Formula & Symmetry & Case & Theory & Remark & Result & expt. \\
\hline
AsP$_3$ & R3 & Si$_{\mathrm{As}}$ center, 1 in 18 & TM & doubtful: it includes the strain energy of another functional's geometry & substitutional energy 0.67 eV & - \\
CoPd(10$\bar{1}$1) surface & R$\bar{3}$m & 9.1 Å film & hybrid DFT (HSE06) & doubtful: it includes the strain energy of another functional's geometry & surface energy 1.05 J/m^2 & - \\
V$_5$Al(100) surface & Cmmm & 8.6 Å film & r2SCAN+D3(BJ)-ATM & - & surface energy 2.91 J/m^2 & - \\
TaSe3 & P21/m & sheet, 2 layers & DFT-LDA & - & calculated E$_{gap}$ 0.00 eV & bulk TaSe3 (P21/m): band gap 0 eV (a metal, no gap) \\
MgCd$_2$Se$_3$(010) surface & Imm2 & 12.8 Å film & hybrid DFT (HSE06) & - & average distance from each atom to its closest neighbor 2.586 angstrom; extent of the slab's atomic coordinates along the surface normal 10.98 angstrom; shortest interatomic contact 2.549 angstrom & - \\
TiCo$_6$Al$_5$(010) surface & Cmmm & 6.0 Å film & DFT (r2SCAN) & - & vacuum work function 4.90 eV & - \\
ilmenite-type MgGeO3 & R-3 & P substituting for Mg, 1 in 8 & DFT (PBEsol) & - & total spin moment m$_s$ of the cell 0.945 μ_B; largest local magnetic moment (spin contribution) 0.234 μ_B & - \\
ordered InTe$_{0.5}$Se$_{0.5}$ & R$\bar{3}$m & - & hybrid DFT (HSE06) & doubtful: it includes the strain energy of another functional's geometry & formation energy -0.39 eV atom⁻¹ & - \\
RuIr$_8$(110) surface & I4/mmm & 17.2 Å film & HISS & - & N(E) within ~0.2 eV of E$_F$ 0.654 states/eV per atom & - \\
SrCuSn2 & Cmcm & (001) surface, 4.5 Å film & HSEsol & - & N(E) within ~0.2 eV of E$_F$ 0.627 states/eV per atom & - \\
wurtzite zinc oxide & - & Mo$_{\mathrm{Zn}}$ center, 1 in 18 & r2SCAN+rVV10 & doubtful: the result may have an error that comes from the set-up or the analysis & largest local magnetic moment (spin contribution) 1.210 μ_B & - \\
Li$_6$La$_2$Ag$_7$Au & Pm & - & DFT (PBEsol) & - & formation energy -0.24 eV atom⁻¹ & - \\
Nb4VGa3 & I4/mcm & (101) surface, 11.1 Å film & r2SCAN+SOC & doubtful: it includes the strain energy of another functional's geometry & surface energy 2.35 J/m^2 & - \\
TaNiGa & - & (110) thin film, about 12 Å thick & DFT (r2SCAN) & - & vacuum work function 4.39 eV & - \\
InGa2P3 & Pm & - & HLE17 & - & calculated width of the largest electronic gap close to E$_F$ 1.417 eV; calculated E$_{gap}$ (HOMO-LUMO) 1.417 eV & - \\
Ca$_4$Cu & Cc & Ag$_{\mathrm{Cu}}$ center, 1 in 6 & PET-OMat-S (machine-learned potential) & - & substitutional energy -0.55 eV & - \\
Zn$_2$GeSi$_2$O$_8$ & C2/m & - & DFT (PBEsol) & - & formation energy -2.09 eV atom⁻¹ & - \\
Zn$_4$Si$_3$GeO$_{12}$ & P$\bar{1}$ & - & DFT (PBEsol) & - & mean interatomic distance between silicon and its 6 nearest neighbouring atoms 1.813 angstrom & - \\
LiRuO$_3$ & R$\bar{3}$c & - & DFT-LDA & doubtful: a missing or small moment may come from starting with too little spin, or none & N(E) within ~0.4 eV of E$_F$ 0.630 states/eV per atom & - \\
K$_2$Ge$_2$F$_4$ICl & Pm & - & DFT-LDA & doubtful: it includes the strain energy of another functional's geometry & KGeF$_2$Cl–KGeF$_2$I mixing energy (P21/m endmembers as reference) 20.83 meV per atom & - \\
15R-SiC & R3m & Sn substituting for Si (site 3 of 5), 1 in 20 & DFT (r2SCAN) & - & unit-cell parameter a 3.102 angstrom; unit cell dimension c 38.09 angstrom; average distance from the impurity site to the 4 nearest atoms 2.073 angstrom; change in average atomic volume 2.447 % & - \\
SrAg$_2$In$_5$ & - & (010) thin film, about 12 Å thick (on the ordered crystal's own axes), with Ga for the outermost In & HSE03 & - & N(E) within ~0.2 eV of E$_F$ 0.353 states/eV per atom & - \\
Zr$_3$RuRh$_2$ & P4/mmm & Rh$_{\mathrm{Ru}}^{0}$ center, 24-atom cell & DFT (r2SCAN) & - & average outward breathing displacement of the defect's nearest neighbours 0.001 angstrom; largest displacement of a host atom 0.057 angstrom & - \\
TiSnSe$_2$Te$_2$ & P2/m & Sn$_{\mathrm{Ti}}^{0}$ center, 24-atom cell, from the pure elements & MACE-MPA-0 (machine-learned potential) & doubtful: it includes the strain energy of another functional's geometry & formation enthalpy 2.23 eV & - \\
MoPt$_4$(110) surface & I4/mmm & 5.8 Å film & v2-sregTM & - & calculated E$_{gap}$ 0.00 eV & - \\
K$_2$VBr$_6$(001) surface & C2/m & 11.8 Å film & DFT (r2SCAN) & - & calculated E$_{gap}$ 0.60 eV & - \\
ordered InSe$_{0.25}$S$_{0.75}$ & P1 & - & DFT-LDA & - & conduction-band effective mass 0.27 m0 & - \\
LaRu2Sb2 & I4/mmm & - & N12 & - & N(E) within ~0.2 eV of E$_F$ 0.492 states/eV per atom & - \\
MnFe$_2$CoNi$_2$ & P4mm & - & HSEsol & - & calculated E$_{gap}$ 0.00 eV & - \\
Sc3S4 & P-1 & P substituting for S (4-fold site), 1 in 16 & DFT (PBEsol) & - & substitutional energy 1.80 eV & - \\
Sr2Pt4NiSi3 & P-4m2 & neutral Si vacancy (5-fold site), 30-atom cell, from the pure elements & DFT (r2SCAN) & - & formation enthalpy 1.77 eV & - \\
InSbCl6 & P312 & neutral Sb interstitial, 24-atom cell, from the pure elements & rVV10 & - & formation enthalpy 1.69 eV & - \\